| Compound | Symmetry | Case | Functional | Remark | Highest phonon wavenumber at q = 0 (without LO–TO splitting) [1/cm] |
|---|---|---|---|---|---|
| MgTa2O6 | P42/mnm | at 4 GPa | PBEsol | without LO-TO splitting | 897 |
| CdHgS2 | P4/mmm | - | PET-MAD-S 1.6 (machine-learned potential) | without LO-TO splitting | 268 |
| alpha-Mg3Sb2 | - | under biaxial strain of +1% in the (11-20) plane, other dimensions fixed | PBEsol | without LO-TO splitting | 241 |
| MoO6W | Fm-3m | - | PET-OMat-S (machine-learned potential) | without LO-TO splitting | 963 |
| TaV7N8 | Fmm2 | - | PET-OMat-S (machine-learned potential) | without LO-TO splitting | 716 |
| Ga4NSb3 | P-43m | - | PET-OMat-S (machine-learned potential) | without LO-TO splitting | 402 |
| CNNbTa | P-6 | - | PET-OMat-S (machine-learned potential) | without LO-TO splitting | 773 |
| CdMgO6Sn2 | R3 | - | SevenNet-l3i5+D3(BJ) (machine-learned potential) | without LO-TO splitting | 615 |